DFT results

With PBEsol ΔSCF on r²SCAN+rVV10 geometries, we obtain for a surface Si atom (bonded to 3 Si, and to Cl of the adsorbate; 0.3 Å below the adsorbate-free surface's top heavy atom) beside the adsorbed product of the step MoO2Cl2 → MoO2Cl* + Cl* on unpassivated silicon (100) in the p(2×2) tilted-dimer structure (at a coverage of 0.85/nm²) (remark: its lab check passed, but had no case like this; the product may have lower forms; less sure, as electrons probably drifted into a level that the hole pulls down) a Si 2p3/2 BE (vs. E_vac of the adsorbate-free surface, one-point calibration to experiment) of 105.16 eV and a ΔBE(Si 2p3/2) vs. the substrate peak of 0.82 eV.